Calculations on SnGaSe<sub>3</sub> (P-31m) (under biaxial strain of -0.75% in the (0001) plane) with r²SCAN+rVV10 yield a strain energy E<sub>s</sub> of 1.303 meV atom⁻¹ and an average in-plane normal stress (+ tensile, − compressive) of -1.063 GPa.
With HISS, we obtain for AlCu (Pm-3m) (under biaxial strain of +1.6% in the (001) plane) (remark: doubtful) a strain energy E<sub>s</sub> of 1.317 meV atom⁻¹.
With PET-OMAD-S (machine-learned potential), we obtain for Ag<sub>2</sub>GeS<sub>3</sub> (Cc) (under biaxial strain of -0.5% in the (010) plane) a strain energy E<sub>s</sub> of 0.318 meV atom⁻¹ and an average in-plane normal stress (+ tensile, − compressive) of -0.453 GPa.
Calculations on PdLa<sub>2</sub>Mg<sub>2</sub> (I4/mmm) (under biaxial strain of +3% in the (001) plane) with vdW-DF-C09 yield a strain energy E<sub>s</sub> of 7.332 meV atom⁻¹ and an average in-plane normal stress (+ tensile, − compressive) of 1.318 GPa.
Calculations on Au4AgSn3 (Pmm2) (-2% uniaxial strain along [001]) with PET-OMat-S (machine-learned potential) yield a strain energy E<sub>s</sub> of 0.703 meV atom⁻¹ and a uniaxial stress (tension positive) of -0.482 GPa.
Calculations on NaRbTeCl<sub>6</sub> (P312) (-2.4% axial strain in the [1-100] direction) with PBEsol yield a strain energy E<sub>s</sub> of 0.515 meV atom⁻¹ and a uniaxial stress (tension positive) of -0.200 GPa.
Calculations on InSiTe<sub>3</sub> (P-31m) (-0.8% axial strain in the [1-100] direction) with rVV10 yield a strain energy E<sub>s</sub> of 0.381 meV atom⁻¹ and a uniaxial stress (tension positive) of -0.479 GPa.
With PBEsol, we obtain for B4P3Sb (P3m1) (-0.5% uniaxial strain along [1-100]) a strain energy E<sub>s</sub> of 0.159 meV atom⁻¹ and a uniaxial stress (tension positive) of -1.157 GPa.
With MACE-MPA-0+D3(BJ) (machine-learned potential), we obtain for ordered In<sub>0.5</sub>Ga<sub>0.25</sub>Al<sub>0.25</sub>As<sub>0.75</sub>P<sub>0.25</sub> (Cm) (under biaxial strain of +2% in the (001) plane) a strain energy E<sub>s</sub> of 5.508 meV atom⁻¹ and an average in-plane normal stress (+ tensile, − compressive) of 1.773 GPa.
Calculations on MoZnO<sub>4</sub> (P2/c) (-4.5% (100) biaxial strain, out-of-plane dimension fixed) with r2SCAN yield a strain energy E<sub>s</sub> of 54.34 meV atom⁻¹ and an average in-plane normal stress (+ tensile, − compressive) of -19.68 GPa.
With PET-OMat-S+D3(BJ) (machine-learned potential), we obtain for ordered Cd<sub>0.5</sub>Mg<sub>0.5</sub>S<sub>0.5</sub>Se<sub>0.5</sub> (R3m) (under biaxial strain of +1.5% in the (0001) plane) a strain energy E<sub>s</sub> of 3.135 meV atom⁻¹ and an average in-plane normal stress (+ tensile, − compressive) of 1.314 GPa.
With rVV10, we obtain for InGa7Se6S2 (P3m1) (-2% uniaxial strain along [11-20]) a strain energy E<sub>s</sub> of 2.531 meV atom⁻¹ and a uniaxial stress (tension positive) of -1.633 GPa.
With r²SCAN+D3(BJ)-ATM, we obtain for Sn2OFBr (Cmme) (+1.8% shear strain between [010] and [001]) a strain energy E<sub>s</sub> of -0.727 meV atom⁻¹ and a shear stress τ of -0.082 GPa.
With PBEsol, we obtain for ordered Ga<sub>0.25</sub>Al<sub>0.75</sub>N (P-43m) (under biaxial strain of +1.5% in the (001) plane) a strain energy E<sub>s</sub> of 3.684 meV atom⁻¹ and an average in-plane normal stress (+ tensile, − compressive) of 3.764 GPa.
Calculations on CdMgZnSSe2 (Cc) (-1.5% uniaxial strain along [010]) with r2SCAN yield a strain energy E<sub>s</sub> of 1.031 meV atom⁻¹ and a uniaxial stress (tension positive) of -0.898 GPa.
With PBEsol, we obtain for Sn<sub>3</sub>Ge<sub>8</sub>Pb (P3m1) (under biaxial strain of -0.75% in the (11-20) plane) a strain energy E<sub>s</sub> of 0.540 meV atom⁻¹ and an average in-plane normal stress (+ tensile, − compressive) of -0.563 GPa.
With r2SCAN, we obtain for SiO<sub>2</sub> (P2<sub>1</sub>/c) (under biaxial strain of -0.8% in the (001) plane) a strain energy E<sub>s</sub> of -0.633 meV atom⁻¹ and an average in-plane normal stress (+ tensile, − compressive) of -0.167 GPa.
With PBEsol, we obtain for ordered Cd<sub>0.5</sub>Hg<sub>0.5</sub>Se<sub>0.5</sub>Te<sub>0.5</sub> (R3m) (under biaxial strain of +3% in the (0001) plane) a strain energy E<sub>s</sub> of 13.10 meV atom⁻¹ and an average in-plane normal stress (+ tensile, − compressive) of 2.181 GPa.
With MEAM (force field), we obtain for AlN (Fm-3m) (-0.5% biaxial strain in the (001) plane) a strain energy E<sub>s</sub> of 0.723 meV atom⁻¹ and an average in-plane normal stress (+ tensile, − compressive) of -2.743 GPa.
With r2SCAN, we obtain for V<sub>2</sub>ZnO<sub>6</sub> (Amm2) (under biaxial strain of +1% in the (001) plane) a strain energy E<sub>s</sub> of 1.535 meV atom⁻¹ and an average in-plane normal stress (+ tensile, − compressive) of 1.656 GPa.
With LDA, we obtain for MgB2GeO6 (R-3) (+4.5% biaxial strain in the (11-20) plane) a strain energy E<sub>s</sub> of 33.65 meV atom⁻¹ and an average in-plane normal stress (+ tensile, − compressive) of 12.80 GPa.
Calculations on Zn2SSe (R3m) (-1% biaxial strain in the (0001) plane) with Stillinger-Weber (force field) yield a strain energy E<sub>s</sub> of 1.847 meV atom⁻¹ and an average in-plane normal stress (+ tensile, − compressive) of -1.418 GPa.
Calculations on TiF (R-3m) (+1% biaxial strain in the (0001) plane) with rVV10 yield a strain energy E<sub>s</sub> of 1.876 meV atom⁻¹ and an average in-plane normal stress (+ tensile, − compressive) of 2.329 GPa.
Calculations on ThNBr (P4/nmm) (under biaxial strain of -0.5% in the (001) plane) with r2SCAN yield a strain energy E<sub>s</sub> of 0.460 meV atom⁻¹ and an average in-plane normal stress (+ tensile, − compressive) of -0.665 GPa.